PtPdTe4 in P-3m1 | PET-OMat-S (machine-learned potential) | softest optical mode frequency at q = 0 (negative if unstable): 32.95 cm-1
ordered Sc0.4Ga0.2Al0.4N in R-3m | PBEsol | softest optical mode frequency at q = 0 (negative if unstable): 108.6 cm-1 | ⟨ε_∞⟩: 8.475 | long-wavelength refractive index n_∞ averaged over polarisation directions: 2.911
TaCo2Ni in P4/mmm | PET-OMat-S (machine-learned potential) | softest optical mode frequency at q = 0 (negative if unstable): 152.5 cm-1
Y6SbO12 in R-3 | SevenNet-l3i5 (machine-learned potential) | softest optical mode frequency at q = 0 (negative if unstable): 111.6 cm-1
magnesium orthostannate in Cmc21, P = 5 GPa | r²SCAN | softest optical mode frequency at q = 0 (negative if unstable): -33.99 cm-1 | ⟨ε_∞⟩: 3.491 | long-wavelength refractive index n_∞ averaged over polarisation directions: 1.869
beryllium telluride in F-43m, -2.25% uniaxial strain parallel to [110] | GFN1-xTB (tight binding) | softest optical mode frequency at q = 0 (negative if unstable): 634.9 cm-1
Ti4Pt4In2BiSb in I-4, +1.5% uniaxial strain parallel to [110] | PBEsol | softest optical mode frequency at q = 0 (negative if unstable): 71.75 cm-1
As2Te5 in C2/m | LDA | softest optical mode frequency at q = 0 (negative if unstable): 42.64 cm-1
Ti3N4 in R-3m, on the lattice of Zr3N4 | PBEsol | softest optical mode frequency at q = 0 (negative if unstable): -327.0 cm-1
HfSn3S7Se in P3m1 | rVV10 | softest optical mode frequency at q = 0 (negative if unstable): 17.42 cm-1
AuCu in I41/amd | HSE06 | softest optical mode frequency at q = 0 (negative if unstable): 98.31 cm-1
ordered Zr0.5Ti1.5N in Imma, P = 4 GPa | PET-OMat-S (machine-learned potential) | softest optical mode frequency at q = 0 (negative if unstable): -151.6 cm-1
LiNbIrGa in F-43m | PBEsol | softest optical mode frequency at q = 0 (negative if unstable): 184.8 cm-1 | birefringence Δn (n_e − n_o): 0.000
RbCeS2 in R-3m, uniaxially strained by +2.4% along [1-100], zero transverse strain | MACE-MPA-0 (machine-learned potential) | softest optical mode frequency at q = 0 (negative if unstable): 60.57 cm-1
ordered PbSnSeS0.5Te0.5 in Cm | r²SCAN | softest optical mode frequency at q = 0 (negative if unstable): 12.89 cm-1
LaCuSi in P63/mmc, uniaxially strained by -4.5% along [11-20], zero transverse strain | PET-OMat-S (machine-learned potential) | softest optical mode frequency at q = 0 (negative if unstable): 71.38 cm-1